DFT results

compound & space group & functional & shear modulus [GPa] & Young's modulus [GPa] \\
\hline
monoclinic CdGe16Hf15 & Cm, no. 8 & r2SCAN & 56 & 148 \\
orthorhombic CuGe2La & Cmcm, no. 63 & r2SCAN+rVV10 & 50 & 126 \\
YMoN2 & C2/m & r2SCAN & 150 & 373 \\
rhombohedral AlSSi & R-3m, no. 166 & r2SCAN+D4 & 26 & 64 \\
rhombohedral Cu3Ga8Ni2 & R-3m, no. 166 & r2SCAN & 59 & 151 \\
tetragonal AsSc2Se & I41/amd, no. 141 & r2SCAN & 59 & 145 \\
triclinic AgO6V2 & P-1, no. 2 & r2SCAN+U & 46 & 120 \\
triclinic Cd3Hg8Te12V & P1, no. 1 & r2SCAN+rVV10 & 11 & 31 \\
orthorhombic CoO3Si & Pbca, no. 61 & r2SCAN & 59 & 149 \\
tetragonal Au5Cu4 & I4/mmm, no. 139 & r2SCAN & 29 & 81 \\
monoclinic Ca2Pt2Si & C2/c, no. 15 & r2SCAN & 41 & 107 \\
tetragonal LiPb3 & I4/mmm, no. 139 & r2SCAN & 7 & 19 \\
monoclinic FePb15S48 & Cm, no. 8 & r2SCAN+rVV10 & 10 & 26 \\
trigonal AlCu2Ni3 & P-3m1, no. 164 & PBEsol & 79 & 208 \\
tetragonal GeZr3 & P42/n, no. 86 & r2SCAN & 57 & 147 \\
orthorhombic Ag24CdSn7 & Imm2, no. 44 & r2SCAN & 27 & 73 \\
triclinic In31S16Sn16Ta & P1, no. 1 & r2SCAN+rVV10 & 16 & 43 \\
CaMo2O4 & Pnma & r2SCAN+U & 72 & 190 \\
trigonal AlLa2Pt6 & P-3m1, no. 164 & r2SCAN & 47 & 128 \\
trigonal MoN36W18Zn17 & P-3m1, no. 164 & r2SCAN & 126 & 329 \\
tetragonal PdTh2 & I4/mcm, no. 140 & r2SCAN & 21 & 58 \\
monoclinic Ni8Si2Zn & C2/m, no. 12 & r2SCAN & 67 & 181 \\
Ho3AlC3 & Pnma & r2SCAN+D4 & 64 & 165 \\
orthorhombic Co2NaSi3 & Cmcm, no. 63 & r2SCAN+rVV10 & 63 & 162 \\
orthorhombic InLuO3 & Ibca, no. 73 & r2SCAN & 64 & 170 \\
CaCu3Mn3RuO12 & R-3 & r2SCAN & 116 & 292 \\
orthorhombic In2TaTi3 & Cmmm, no. 65 & r2SCAN+rVV10 & 52 & 136 \\
orthorhombic B3CHf3 & Cmcm, no. 63 & r2SCAN & 190 & 447 \\
cubic Mo3NZn3 & Fd-3m, no. 227 & r2SCAN & 124 & 316 \\
hexagonal InNV2 & P63/mmc, no. 194 & PBEsol & 91 & 233 \\
monoclinic O32Sr3V12Zn & Cm, no. 8 & r2SCAN+U & 31 & 79 \\
Rb2AlF5 & P4/mmm & r2SCAN & 18 & 45 \\